| Formula | Space group | System | Theory | Remark | Result |
|---|---|---|---|---|---|
| Ag2PtO2 | R-3m | on the lattice of Ag2NiO2 | RPBE | - | density of states within about 0.2 eV of the Fermi energy 0.374 states/eV per atom |
| NiZnInSb | P3m1 | +1.5% biaxial strain in the (0001) plane | DFT (r2SCAN) | - | density of states within about 0.2 eV of the Fermi energy 0.373 states/eV per atom; average vF 7.877 10⁵ m/s |
| NbP | P-6m2 | -0.75% biaxial strain in the (10-10) plane | optB88-vdW | - | density of states within about 0.2 eV of the Fermi energy 0.357 states/eV per atom; average vF 2.975 10⁵ m/s; strain energy per atom 1.964 meV per atom; average in-plane stress (tensile positive) -2.469 GPa |
| WCoSi4 | P4/mmm | - | DFT (r2SCAN) | - | density of states within about 0.2 eV of the Fermi energy 0.254 states/eV per atom |
| TiMoRe2 | Fm-3m | -3% biaxial strain in the (110) plane | DFT (PBEsol) | - | density of states within about 0.2 eV of the Fermi energy 0.389 states/eV per atom; average vF 4.194 10⁵ m/s; strain energy per atom 48.85 meV per atom; average in-plane stress (tensile positive) -18.30 GPa |
| CuSbF4 | Cmmm | - | LAK | doubtful | density of states within about 0.2 eV of the Fermi energy 0.376 states/eV per atom |
| Fe3In | Pm-3m | - | DFT (PBEsol) | - | density of states within about 0.2 eV of the Fermi energy 0.480 states/eV per atom; average vF 3.064 10⁵ m/s; spin polarization near EF -51.71 %; maximum local spin moment 2.354 Bohr magnetons |
| 1T-TiSSe | P3m1 | - | rev-vdW-DF2 | - | density of states within about 0.2 eV of the Fermi energy 0.273 states/eV per atom; average vF 3.358 10⁵ m/s; modulus of rigidity (Hill average) 27.07 GPa; Hill Young's modulus EH 65.75 GPa; elastic constant C11 121.2 GPa; elastic constant C12 26.54 GPa |